DFT-r2SCAN run on tetragonal CaPt2In7 in #139, neutral V_In (12-fold site), 30-atom cell, from the pure elements finished: formation energy E_f = 1.21 eV
DFT-PBEsol run on tetragonal Ti2Pd3Ag in #123, neutral Ti_Pd (next to 4 Pd and 8 Ti), 24-atom cell, from the pure elements finished: formation energy E_f = 1.49 eV
optB88-vdW run on trigonal Pt4S3Te5 in #156, neutral V_S (site 2 of 3), 36-atom cell, from the pure elements (remark: doubtful: it includes the strain energy of another functional's geometry) finished: formation energy E_f = 1.86 eV
GAM run on La2Ni3P4 in P-4m2, neutral P vacancy (3-fold site), 36-atom cell, from the pure elements (remark: doubtful: it includes the strain energy of another functional's geometry) finished: formation energy E_f = 1.16 eV
mBEEF run on monoclinic Mg3Zn3S4Se2 in #8, neutral Mg_Se (next to 1 Mg and 3 Zn), 36-atom cell, from the pure elements (remark: doubtful: it includes the strain energy of another functional's geometry) finished: formation energy E_f = 4.61 eV
r²SCAN+D3(BJ)-ATM run on rhombohedral cadmium sulfide in #160, neutral O_i, 40-atom cell, S-rich (remark: doubtful: it includes the strain energy of another functional's geometry) finished: formation energy E_f = 0.15 eV
DFT-HSE06 run on hexagonal CaRh3Sn2 in #183, neutral V_Ca, 36-atom cell, from the pure elements (remark: doubtful: it includes the strain energy of another functional's geometry) finished: formation energy E_f = 3.95 eV
DFT-r2SCAN run on GeSiO4 in I41md, neutral Si-on-Ge antisite, 48-atom cell, from the pure elements finished: formation energy E_f = -3.15 eV